Task: estimate the r2SCAN+rVV10 result for monoclinic Fe$_2$Se$_3$S (space group Pm).
Answer: bulk modulus 136 GPa

Q: What does r2SCAN+U give for triclinic MnCrVO$_6$ (space group P$\bar{1}$)?
A: The bulk modulus is 95 GPa.

Task: estimate the r²SCAN result for the monoclinic MgIn$_4$Se$_7$ (11$\bar{1}$) surface (space group C2).
Answer: surface energy 0.48 J/m2

Q: What does HSE06+D3 give for rhombohedral MgGa$_2$S$_4$ (space group R$\bar{3}$m)?
A: The calculated band gap is 2.41 eV.

Q: What does r²SCAN give for the cubic ScAu$_2$Sn (211) surface (space group Fm$\bar{3}$m)?
A: The surface energy is 0.82 J/m2.

Q: What does r2SCAN+U give for V2Mo2O11 (space group P1) (remark: without LO-TO splitting)?
A: The top optical phonon is 1066 cm-1.

Q: What does r2SCAN+U give for the (011) surface of FeVO4 (space group Cmcm)?
A: The surface energy is 0.58 J/m2.

Q: What does ensemble Monte Carlo (on r2SCAN's valleys corrected by HSE06) give for Be4TeSe3 (space group I-42m) (bands: hse06, direction: fastest, kelvin: 300, field: 100, length: 50)?
A: The electron mobility along the field by Monte Carlo is 690 cm²/(V s).

Q: What does r2SCAN+rVV10 give for tetragonal GeS$_2$ (space group P$\bar{4}$m2)?
A: The shear modulus is 17 GPa and the Young's modulus is 44 GPa.
In the lab, GeS2 (amorphous) shows a shear modulus of 6.06 GPa (glass, listed for glass transition range) and a Young's modulus of 20 GPa.

Q: What does Boltzmann equation in the hybrid HSE06 give for orthorhombic YCuO$_3$ (space group Pnma) (temperature: 300)?
A: The mean lattice thermal conductivity at 300 K by the Boltzmann equation in HSE06 is 8.52 W/(m K), the lattice thermal conductivity in HSE06 at 300 K in the worst direction is 5.23 W/(m K), the ratio of the lattice thermal conductivity in HSE06 at 300 K in the best direction to that in the worst is 2.4, the mean width of the phonons, as a share of their frequency, in HSE06 at 300 K is 1.4 % and the share of the lattice thermal conductivity that is tunnelling between modes at 300 K by the Boltzmann equation in HSE06 is 4.20 %.

Task: estimate the r2SCAN+rVV10 result for monoclinic CdZnSb$_2$ (space group P2$_1$/c) (temperature: 300).
Answer: lattice thermal conductivity in its best direction at 300 K by the Boltzmann equation in r2SCAN 1.26 W/(m K), mean lattice thermal conductivity with one isotope of each element at 300 K by the Boltzmann equation in r2SCAN 1.10 W/(m K), share of the heat-carrying phonons' scattering that is by four-phonon collisions at 300 K by the Boltzmann equation in r2SCAN 16.8 %, free path beyond which half of the heat is carried at 300 K by the Boltzmann equation in r2SCAN 66.4 nm, lattice thermal conductivity along a at 300 K by the Boltzmann equation in r2SCAN 1.08 W/(m K) and lattice thermal conductivity along b at 300 K by the Boltzmann equation in r2SCAN 0.99 W/(m K)

Task: estimate the r²SCAN result for hexagonal SrBe$_4$ZrO$_7$ (space group P6$_3$mc) (temperature: 300).
Answer: lattice thermal conductivity in its best direction at 300 K by the Boltzmann equation in r2SCAN 7.27 W/(m K), mean lattice thermal conductivity with one isotope of each element at 300 K by the Boltzmann equation in r2SCAN 7.17 W/(m K), share of the heat-carrying phonons' scattering that is by four-phonon collisions at 300 K by the Boltzmann equation in r2SCAN 9.8 %, free path beyond which half of the heat is carried at 300 K by the Boltzmann equation in r2SCAN 54.5 nm, lattice thermal conductivity along a at 300 K by the Boltzmann equation in r2SCAN 6.96 W/(m K) and lattice thermal conductivity along b at 300 K by the Boltzmann equation in r2SCAN 6.96 W/(m K)